MgTiN2 [I-42d]
functional: a fit to the RPA's screening (on r²SCAN's bands)
reciprocal screening length: 1.36 Å⁻¹